Computed values

gas-phase ligand exchange between BH2Br and AlH3 to form BH3 and AlH2Br was studied in ωB97X-D3(BJ), where its new B–H bond length in the first product equals 1.20 angstrom, its B–H Mayer bond order in the first product (new bond) equals 0.98, its B Hirshfeld charge (first product) equals 0.18 e, its d(Al–Br) of the new bond in the second product equals 2.25 angstrom, its MBO of the newly formed Al–Br bond in product 2 equals 1.18 and its net charge on Al in the second product from Hirshfeld population analysis equals 0.49 e.